Computed values

Q: What does ωB97M-V/SMD//B3LYP-D4 give for aluminum–fluorine bond cleavage in AlF2(H2O)3-F by HF under aqueous conditions (microsolvated by 3 extra waters, 1 mol/L etchant, metal binds the entering ligand first) (remark: this method missed its lab check)?
A: The Gibbs energy of the reactant complex relative to the separated reactants (25 °C) is -1.9 kJ/mol, the Gibbs energy of the first transition state relative to the separated reactants (Al-F forms and H transfer, 25 °C) is 23.9 kJ/mol, the Gibbs energy of the intermediate relative to the separated reactants (with the bond whole and a new group other than water on the metal, 25 °C) is -4.6 kJ/mol, the Gibbs energy of the second transition state relative to the separated reactants (Al-F breaks and H transfer, 25 °C) is 24.1 kJ/mol and the Gibbs energy of the product complex relative to the separated reactants (25 °C) is 8.6 kJ/mol.

Task: estimate the DLPNO-CCSD(T)/CBS//B3LYP-D4 plus ωB97M-V/SMD solvation result for the oxidative reaction between the HO2⁻ ion and the Ge–H bond of GeH2(SiH3)–H (model cluster for SiGe) in aqueous medium (+3 explicit H2O, 1 M etchant, 1-step oxidation) (remark: this method missed its lab check).
Answer: Gibbs energy of the reactant complex relative to the separated reactants (25 °C) 33.7 kJ/mol, Gibbs energy of the transition state relative to the separated reactants (Ge-O forms, H-O forms, Ge-H breaks and O-O breaks, 25 °C) 112.5 kJ/mol and Gibbs energy of the product complex relative to the separated reactants (25 °C) -342.3 kJ/mol

Q: What does ωB97M-V/SMD//B3LYP-D4 give for the Si–O bond-breaking reaction between the F⁻ ion and Si(OH)2F-OH under aqueous conditions (1 M etchant, 3 more waters treated explicitly, associative channel) (remark: this method missed its lab check)?
A: The Gibbs energy of the reactant complex relative to the separated reactants (25 °C) is 6.7 kJ/mol, the Gibbs energy of the first transition state relative to the separated reactants (Si-F forms, 25 °C) is 19.4 kJ/mol, the Gibbs energy of the intermediate relative to the separated reactants (adduct, 25 °C) is -1.3 kJ/mol, the Gibbs energy of the second transition state relative to the separated reactants (Si-O breaks and H transfer, 25 °C) is 74.1 kJ/mol and the Gibbs energy of the product complex relative to the separated reactants (25 °C) is -0.3 kJ/mol.

Task: estimate the ωB97M-V/SMD//B3LYP-D4 result for the aqueous cleavage of the Si-Br bond of Si(SiH3)3-Br (a cluster model of silicon after a halogen's etch) by H3PO4 (3 further explicit waters, etchant at 1 mol/L, associative path) (remark: this method missed its lab check).
Answer: Gibbs energy of the reactant complex relative to the separated reactants (25 °C) 24.1 kJ/mol, Gibbs energy of the first transition state relative to the separated reactants (Si-O forms, 25 °C) 26.4 kJ/mol, Gibbs energy of the intermediate relative to the separated reactants (adduct, 25 °C) 16.5 kJ/mol and Gibbs energy of the product complex relative to the separated reactants (25 °C) -2.2 kJ/mol

Task: estimate the PBE0-D3(BJ)/SMD//B3LYP-D4 result for the silicon nitride wet-etch step in which water, aided by H2SO4, cleaves the Si-N bond of the model cluster SiF3-NHSiH3 in aqueous solution (3 additional explicit water molecules, 1 M preassociated etchant, associative pathway) (remark: this method missed its lab check).
Answer: Gibbs energy of the reactant complex relative to the separated reactants (25 °C) 27.1 kJ/mol, Gibbs energy of the first transition state relative to the separated reactants (Si-O forms, 25 °C) 48.1 kJ/mol, Gibbs energy of the first intermediate relative to the separated reactants (adduct, 25 °C) 20.6 kJ/mol, Gibbs energy of the second transition state relative to the separated reactants (H transfer, 25 °C) 22.6 kJ/mol, Gibbs energy of the second intermediate relative to the separated reactants (adduct, 25 °C) 17.0 kJ/mol and Gibbs energy of the third transition state relative to the separated reactants (Si-O forms, 25 °C) 25.4 kJ/mol

Task: estimate the ωB97M-V/SMD//B3LYP-D4 result for the breaking of the silicon–oxygen bond of Si(OH)2F-OSi(OH)3, a cluster mimicking SiO2, by the F⁻ anion with the NH4⁺ cation in water (3 additional explicit water molecules, 1 M preassociated etchant, associative pathway) (remark: this method missed its lab check).
Answer: Gibbs energy of the reactant complex relative to the separated reactants (25 °C) -6.4 kJ/mol, Gibbs energy of the first transition state relative to the separated reactants (Si-F forms, 25 °C) 15.6 kJ/mol, Gibbs energy of the intermediate relative to the separated reactants (adduct, 25 °C) -9.1 kJ/mol, Gibbs energy of the second transition state relative to the separated reactants (Si-O breaks, 25 °C) 50.2 kJ/mol and Gibbs energy of the product complex relative to the separated reactants (25 °C) 14.6 kJ/mol

Q: What does ωB97M-V/SMD//B3LYP-D4 give for the aqueous cleavage of the Si-Si bond of Si(AsH2)(SiH3)(OH)-SiH3 (a cluster model of silicon with arsenic) by HF2⁻ (1 M etchant, 3 more waters treated explicitly, associative channel) (remark: this method missed its lab check)?
A: The Gibbs energy of the reactant complex relative to the separated reactants (25 °C) is 19.1 kJ/mol, the Gibbs energy of the first transition state relative to the separated reactants (Si-F forms, 25 °C) is 52.3 kJ/mol, the Gibbs energy of the first intermediate relative to the separated reactants (adduct, 25 °C) is 31.8 kJ/mol, the Gibbs energy of the second transition state relative to the separated reactants (Si-Si breaks, 25 °C) is 71.6 kJ/mol, the Gibbs energy of the second intermediate relative to the separated reactants (with the bond broken and a new group on the center, 25 °C) is 58.4 kJ/mol and the Gibbs energy of the product complex relative to the separated reactants (25 °C) is -99.0 kJ/mol.

Task: estimate the r²SCAN-D4/SMD//B3LYP-D4 result for the Ge–H bond-breaking reaction between HF and the Ge(GeH3)3–H cluster model of Ge in water (3 additional explicit water molecules, 1 M etchant, direct pathway without adduct formation) (remark: this method missed its lab check).
Answer: Gibbs energy of the reactant complex relative to the separated reactants (25 °C) 24.7 kJ/mol, Gibbs energy of the transition state relative to the separated reactants (Ge-F forms, Ge-H breaks and H transfer, 25 °C) 134.0 kJ/mol and Gibbs energy of the product complex relative to the separated reactants (25 °C) 23.8 kJ/mol

Task: estimate the LC-ωPBE-D3(BJ)/SMD//B3LYP-D4 result for the aqueous cleavage of the Si-Si bond of Si(BH3⁻)(SiH3)(OH)-SiH3 (a cluster model of silicon with boron) by F⁻ (3 further explicit waters, etchant at 1 mol/L, direct path with no adduct) (remark: this method missed its lab check; continuum solvation is poor at so high a charge).
Answer: Gibbs energy of the reactant complex relative to the separated reactants (25 °C) 28.0 kJ/mol, Gibbs energy of the first transition state relative to the separated reactants (Si-F forms and Si-Si breaks, 25 °C) 104.4 kJ/mol, Gibbs energy of the intermediate relative to the separated reactants (with the bond broken and a new group on the center, 25 °C) 74.8 kJ/mol, Gibbs energy of the second transition state relative to the separated reactants (H transfer, 25 °C) 80.3 kJ/mol and Gibbs energy of the product complex relative to the separated reactants (25 °C) -24.5 kJ/mol

Task: estimate the r²SCAN-D4/SMD//B3LYP-D4 result for aqueous-phase Si–N bond breaking by HCl in silicon nitride modeled by the Si(NH2)3-NH2 cluster (3 additional explicit water molecules, 1 M preassociated etchant, direct pathway without adduct formation) (remark: this method missed its lab check).
Answer: Gibbs energy of the reactant complex relative to the separated reactants (25 °C) -36.7 kJ/mol, Gibbs energy of the transition state relative to the separated reactants (Si-Cl forms and Si-N breaks, 25 °C) 17.3 kJ/mol and Gibbs energy of the product complex relative to the separated reactants (25 °C) -56.5 kJ/mol

Q: What does r²SCAN-D4/SMD//B3LYP-D4 give for the aqueous oxidation of the Si-Ge bond of SiH2(OH)-GeH3 (a cluster model of SiGe) by HO2⁻ (3 further explicit waters, etchant at 1 mol/L, multistep oxidation) (remark: this method missed its lab check)?
A: The Gibbs energy of the reactant complex relative to the separated reactants (25 °C) is -18.1 kJ/mol, the Gibbs energy of the first transition state relative to the separated reactants (Si-O forms, 25 °C) is 19.3 kJ/mol, the Gibbs energy of the intermediate relative to the separated reactants (adduct, 25 °C) is -4.4 kJ/mol, the Gibbs energy of the second transition state relative to the separated reactants (Ge-O forms, Si-Ge breaks, O-O breaks and H transfer, 25 °C) is -18.8 kJ/mol and the Gibbs energy of the product complex relative to the separated reactants (25 °C) is -452.4 kJ/mol.

Q: What does ωB97M-V/SMD//B3LYP-D4 give for Si(OSiH3)(CH3)2–OSiH3 + H3O⁺(aq) (Si–O acid hydrolysis, low-k OSG cluster model) (1 M etchant, 3 more waters treated explicitly, associative channel) (remark: this method missed its lab check; probably too high, as the hydronium must stay beside the bond)?
A: The Gibbs energy of the reactant complex relative to the separated reactants (25 °C) is 33.5 kJ/mol, the Gibbs energy of the first transition state relative to the separated reactants (Si-O forms and H transfer, 25 °C) is 87.3 kJ/mol, the Gibbs energy of the intermediate relative to the separated reactants (adduct, 25 °C) is 79.7 kJ/mol and the Gibbs energy of the product complex relative to the separated reactants (25 °C) is 55.3 kJ/mol.